Calculated properties

compound  symmetry  system  theory  remark  result
ordered Ta0.5Nb0.5P(010) surface  Cm  5.0 Å film  r2SCAN+rVV10  doubtful: it includes the strain energy of another functional's geometry  E_surf 3.09 J/m2
CoNiGeSi  Pmc21  (010) surface, 17.3 Å film  DFT (PBEsol)  -  work function φ 4.45 eV
VS2  P-3m1  -  rSCAN  doubtful: it includes the strain energy of another functional's geometry  formation energy per atom -0.99 eV atom⁻¹
AlN (aluminum nitride)  -  (001)-cut slab, about 10 Å thick, with Sc for the outermost Al  revPBE  -  ionisation energy 2.28 eV
γ-Na2Ti3Cl8  -  neutral sodium vacancy (site 1 of 2), 26-atom cell, from the pure elements  DFT (PBEsol)  -  E_form 1.18 eV
luzonite-type Ga0.75In0.25P  -  substitutional cobalt on the gallium site, 1 in 12  MACE-MPA-0+D3(BJ) (machine-learned potential)  -  substitution energy E_sub 0.95 eV
HfSeTe  -  Cl substituting for Te in a sheet, 1 in 12  DFT (PBEsol)  doubtful  substitution energy E_sub -1.26 eV
FeCoPt(11-20) surface  P3m1  4.0 Å film  DFT (PBEsol)  -  density of states N(E) averaged over approximately E_F ± 0.2 eV 1.357 states/eV per atom; spin polarisation in the vicinity of the Fermi level -64.20 %; maximum atom-resolved spin moment 2.939 Bohr magnetons